Computed values

r2SCAN+rVV10 gives P63/mmc NiAs(10-10) on Pnnm PtGe2(110) a work of interfacial separation of 1.48 J m-2, a smallest cross-interface atomic separation of 2.30 Å and a ΔΦ (NiAs relative to PtGe2) of 0.70 eV.

r2SCAN+rVV10 predicts that YGe (111)/LiF (100) has a smallest cross-interface atomic separation of 2.36 Å and an interface dipole (ID) of 1.69 eV.